DFT results

r²SCAN gives Rh3Ag in P4/mmm a C13 of 156.1 GPa, a C33 of 267.9 GPa, a C44 of 105.2 GPa, a ħω_p (directional average) of 6.378 eV, an in-plane Drude plasma frequency of 6.698 eV and a bare c-axis plasma frequency ωp,c of 5.684 eV.